Calculated properties

[DFT-PBEsol] Co (P63/mmc), in shear on (11-22) along [-1-123], other stresses relaxed: magnetic moment (per 2-atom cell, at 14% shear strain) = 3.22 μB, magnetic moment (per 2-atom cell, at 14.9% shear strain) = 3.23 μB, magnetic moment (per 2-atom cell, at 15.8% shear strain) = 3.23 μB, magnetic moment (per 2-atom cell, at 17.5% shear strain) = 3.25 μB